Crystal & Symmetry & System & Theory & Remark & Net spin on the atom (in its Voronoi cell) [electrons] \\
\hline
4H-SiC & - & As–Ti defect pair ($\mathrm{As_{Si}}$–$\mathrm{Ti_{Si}}$), 4H polytype, charge 0, spin 1/2, on the hexagonal site of Si and the quasi-cubic site of Si, about Cs symmetry, nucleus: C with 3 Si at 1.83 to 1.84 Å and 1 Ti at 2.07 Å, 2.07 Å from the atom with the most spin & r2SCAN on HSE06 geometries & - & 0.022 \\
monoclinic HfO$_{2}$ & - & Nb–Sn defect pair ($\mathrm{Nb_{Hf}}$–$\mathrm{Sn_{Hf}}$), charge -2, spin 1/2, about C1 symmetry, nucleus: Hf with 7 O at 2.04 to 2.25 Å, 3.54 Å from the atom with the most spin & r2SCAN on HSE06 geometries & - & 0.003 \\
β-Si3N4 & P63/m & Ge on Si's site next to Hf on Si's site, charge -1, spin 1/2, about C1 symmetry, nucleus: Si with 4 N at 1.68 to 1.78 Å, 2.89 Å from the atom with the most spin, the lower in isotropic coupling's size of 2 such & PBEsol on HSE06 geometries & this charge is never the stable one & 0.104 \\